DFT results

GGA-PBEsol gives YScSe<sub>2</sub>O<sub>6</sub>F<sub>2</sub> (Pm, #6) an energy of mixing from YSeO3F and ScSeO3F in the P21/m structure of 21.10 meV/atom and a hole mass (harmonic mean over directions) of 1.738 m_e.